First-principles data

When monoclinic WP2 is calculated with GGA-PBEsol, the electron-phonon coupling constant λ is 0.331 and the electronic mean free path at T = 300 K is 6.268 nm. When Sc3CuGa2AlGe2 [Amm2, #38] is calculated with r²SCAN, the electron-phonon coupling constant λ is 0.405 and the electronic mean free path at T = 300 K is 5.593 nm.